At the Boltzmann equation in PET-MAD, on a structure that the potential relaxed and DFT didn't level, AuScO2 (P6_3/mmc) (temperature: 300) shows a share of the lattice thermal conductivity that is tunnelling between modes at 300 K by the Boltzmann equation in a learned potential of 0.78 %, a share of the heat-carrying phonons' scattering that is by four-phonon collisions at 300 K by the Boltzmann equation in a learned potential of 8.8 %, a free path beyond which half of the heat is carried at 300 K by the Boltzmann equation in a learned potential of 55.0 nm, a lattice thermal conductivity along a at 300 K by the Boltzmann equation in a learned potential of 17.25 W/(m K), a lattice thermal conductivity along b at 300 K by the Boltzmann equation in a learned potential of 17.25 W/(m K) and a lattice thermal conductivity along c at 300 K by the Boltzmann equation in a learned potential of 26.96 W/(m K). According to Boltzmann equation in PET-MAD, on a structure that the potential relaxed and DFT didn't, KAl3SnP4 (P3m1) (temperature: 300) has a share of the lattice thermal conductivity that is tunnelling between modes at 300 K by the Boltzmann equation in a learned potential of 0.86 %, a share of the heat-carrying phonons' scattering that is by four-phonon collisions at 300 K by the Boltzmann equation in a learned potential of 11.6 %, a free path beyond which half of the heat is carried at 300 K by the Boltzmann equation in a learned potential of 27.0 nm, a lattice thermal conductivity along a at 300 K by the Boltzmann equation in a learned potential of 13.88 W/(m K), a lattice thermal conductivity along b at 300 K by the Boltzmann equation in a learned potential of 13.88 W/(m K) and a lattice thermal conductivity along c at 300 K by the Boltzmann equation in a learned potential of 2.28 W/(m K). At the Boltzmann equation in PET-MAD, on a structure that the potential relaxed and DFT didn't level, LiLuFeH6 (F-43m) (temperature: 300) shows a share of the lattice thermal conductivity that is tunnelling between modes at 300 K by the Boltzmann equation in a learned potential of 5.00 %, a share of the heat-carrying phonons' scattering that is by four-phonon collisions at 300 K by the Boltzmann equation in a learned potential of 17.0 %, a free path beyond which half of the heat is carried at 300 K by the Boltzmann equation in a learned potential of 23.8 nm, a lattice thermal conductivity along a at 300 K by the Boltzmann equation in a learned potential of 4.17 W/(m K), a lattice thermal conductivity along b at 300 K by the Boltzmann equation in a learned potential of 4.17 W/(m K) and a lattice thermal conductivity along c at 300 K by the Boltzmann equation in a learned potential of 4.17 W/(m K). At the Boltzmann equation in PET-MAD, on a structure that the potential relaxed and DFT didn't level, Mo3Ga2As8 (P-6m2) (temperature: 300) shows a share of the lattice thermal conductivity that is tunnelling between modes at 300 K by the Boltzmann equation in a learned potential of 1.63 %, a share of the heat-carrying phonons' scattering that is by four-phonon collisions at 300 K by the Boltzmann equation in a learned potential of 8.0 %, a free path beyond which half of the heat is carried at 300 K by the Boltzmann equation in a learned potential of 46.7 nm, a lattice thermal conductivity along a at 300 K by the Boltzmann equation in a learned potential of 12.03 W/(m K), a lattice thermal conductivity along b at 300 K by the Boltzmann equation in a learned potential of 12.03 W/(m K) and a lattice thermal conductivity along c at 300 K by the Boltzmann equation in a learned potential of 6.19 W/(m K).